Calculated properties

The reaction [C8H17O3P]H* + MoO2Cl2 → [C8H17O3P]MoO2Cl* + HCl at a full inhibitor layer of octylphosphonic acid (bound by OctPO3H2 + OH* → PC8H18O3* + H2O; 4.1 per nm²) on amorphous SiO2 with 4.1 OH per nm² (1.45 nm² cell) was studied in optB88-vdW//r2SCAN+rVV10 (remark: not checked against measurements; an unconfirmed saddle; one patch of a glass that a learned potential made; the slab has a lower form), where its transition-state energy relative to the separated reactants equals 0.32 eV and its reaction barrier from the adsorbed state equals 0.96 eV.

Within HSE06-D3(BJ)//r2SCAN+rVV10, the reaction O-H* + HfCl4 → O-HfCl3* + HCl at a full inhibitor layer of phenylphosphonic acid (bound by PhPO3H2 + OH* → PC6H5O3* + H* + H2O; 3.3 per nm²) on amorphous HfO2 with 6.7 OH per nm² (1.19 nm² cell) (remark: not checked against measurements; an unconfirmed saddle; one patch of a glass that a learned potential made) is found to have a transition-state energy relative to the separated reactants of -0.15 eV, a reaction barrier from the adsorbed state of 1.07 eV and a transition-state destabilization by the inhibitor (positive if raised), inhibited minus uninhibited surface at their respective best sites of 1.62 eV.

The reaction [C4H9S]* + SiH2(NEt2)2 → NEt2* + [C4H9S]SiH2(NEt2) (SiH2(NEt2)2 = bis(diethylamino)silane) at a full inhibitor layer of butanethiol (bound by BuSH → C4H9S* + ½ H2; 6.1 per nm²) on bare W(110) (1.48 nm² cell) was studied in r2SCAN+rVV10 (remark: not checked against measurements; from a constrained structure, not a true saddle), where its transition-state energy relative to the separated reactants equals 8.77 eV and its reaction barrier from the adsorbed state equals 9.24 eV.

Within r2SCAN+rVV10, the reaction Mo(CO)6 → Mo(CO)5* + CO* at a full inhibitor layer of pivalic acid (bound by tBuCOOH → C5H9O2* + ½ H2; 3.9 per nm²) on pristine (100) surface of TiN (cell footprint 1.78 nm²) (remark: not checked against measurements; from a constrained structure, not a true saddle; the reference layer relaxed to a lower form) is found to have a transition-state energy relative to the separated reactants of 5.41 eV and a transition-state destabilization by the inhibitor (positive if raised), inhibited minus uninhibited surface at their respective best sites of 6.49 eV.

Within optB88-vdW//r2SCAN+rVV10, the reaction [C4H9S]* + SiH3(NSi2H6) → NSi2H6* + [C4H9S]SiH3 at a full inhibitor layer of butanethiol (bound by BuSH → C4H9S* + ½ H2; 6.1 per nm²), less one molecule per cell, on Cu(111) (clean surface) (cell footprint 1.48 nm²) (remark: not checked against measurements; an unconfirmed saddle; other bonds change too) is found to have a transition-state energy relative to the separated reactants of 1.98 eV and a reaction barrier from the adsorbed state of 2.63 eV.

The reaction [C6H6N]* + HfCp2Me2 → Me* + [C6H6N]Hf(C5H5)2Me* (HfCp2Me2 = bis(cyclopentadienyl)dimethylhafnium) at a full inhibitor layer of aniline (bound by aniline → C6H6N* + ½ H2; 1.9 per nm²) on Ru(0001) (clean surface) (cell footprint 1.57 nm²) was studied in optB88-vdW//r2SCAN+rVV10 (remark: not checked against measurements; from a constrained structure, not a true saddle), where its transition-state energy relative to the separated reactants equals -0.60 eV and its reaction barrier from the adsorbed state equals 0.33 eV.

The reaction Ru(C5H5)* + H2 → RuH(C5H5)* + H* (with that H on an atom that held the fragment) on amorphous Al2O3 with 7.2 OH per nm², carrying the product of O-H* + RuCp2 → O-Ru(C5H5)* + CpH (1.11 nm² cell) was studied in ωB97M-V//r2SCAN+rVV10 (remark: not checked against measurements; one patch of a glass that a learned potential made; the slab has a lower form), where its transition-state energy relative to the separated reactants equals 0.92 eV and its reaction energy from the separated reactants to the adsorbed products equals 0.10 eV.

Within rev-vdW-DF2//r2SCAN+rVV10, the reaction Ta(NtBu)(NMe2)3 → Ta(NtBu)(NMe2)2* + NMe2* (Ta(NtBu)(NMe2)3 = (tert-butylimido)tris(dimethylamido)tantalum) at a full inhibitor layer of aniline (bound by aniline → C6H6N* + ½ H2; 2.6 per nm²), less one molecule per cell, on Mo(110) (clean surface) (cell footprint 1.54 nm²) (remark: not checked against measurements; from a constrained structure, not a true saddle) is found to have a transition-state energy relative to the separated reactants of -0.35 eV and a transition-state destabilization by the inhibitor (positive if raised), inhibited minus uninhibited surface at their respective best sites of 3.05 eV.